r2SCAN gives the (11-2) facet of CuP2 (P2_1/c) a surface energy σ of 0.8 J m-2.
r2SCAN gives the (010) facet of LaBiO2S (Cmcm) a surface energy σ of 0.8 J m-2.
r2SCAN predicts that the (001) facet of Ti4TaN5 (I4/m) has a surface energy σ of 1.5 J m-2.
r2SCAN gives the (010) facet of ErMn4Fe2Sn6 (Cmm2) a surface energy σ of 1.0 J m-2.
r2SCAN predicts that the (111) facet of half-Heusler HfNiSn (F-43m) (no spin) has a surface energy σ of 2.0 J m-2.
r2SCAN gives the (114) surface of CdSiSb2 (I-42d) a surface energy σ of 0.6 J m-2.
r²SCAN+rVV10 gives the (010) facet of CsPrMgS3 (Cmcm) a surface energy σ of 0.3 J m-2.
r2SCAN predicts that the (101) facet of CuAl3Sb2Te2 (P-4m2) (remark: may be polar) has a surface energy σ of 0.6 J m-2.
r2SCAN predicts that the (10-12) facet of MoZn2 (P6_3/mmc) has a surface energy σ of 2.1 J m-2.
r2SCAN gives the (10-12) facet of AlGe2Si2As (P3m1) (remark: may be polar) a surface energy σ of 1.2 J m-2.
r2SCAN predicts that the (111) facet of Rb3Sc(BO3)2 (Fd-3m) (remark: may be polar) has a surface energy σ of 0.6 J m-2.
r2SCAN predicts that the (101) facet of Cu2Be13Te14 (Pm) (remark: may be polar) has a surface energy σ of 0.4 J m-2.